Simulation summary

| Crystal | Case | Method | Remark | Adsorption energy per H<sub>2</sub>O relative to the bare film (negative if favorable) [eV] |
|---|---|---|---|---|
| freestanding (001)-oriented tetragonal HfO<sub>2</sub> (P42/nmc) thin film with a thickness of 6 cation layers | indices for (a, b, c) = (3.6, 3.6, 5.2) Å, 3 H<sub>2</sub>O(ads) per 25 Å² on each side | r²SCAN on r²SCAN+rVV10 geometries | the same calculation in r2SCAN+rVV10 missed its lab check; the film left that phase as it relaxed, and what it became depends on the search | -1.215 |
| freestanding (111)-oriented ZrO<sub>2</sub> thin film 5 cation layers thick, cut from the ferroelectric orthorhombic Pca2_1 phase | polar axis: c, adsorbed H<sub>2</sub>O: 1 per face, cell area: 46 Å² | PBEsol on r²SCAN+rVV10 geometries | the same calculation in r2SCAN+rVV10 missed its lab check; includes the effect of the field from its faces' net charge; it may have no barrier to the lower form; only metastable | -1.525 |